DFT results

Crystal & Space group & Functional & Calculated direct gap Eg^dir [eV] \\
\hline
zirconium dicarbonate & P31c, No. 159 & r2SCAN+rVV10 & 4.22 \\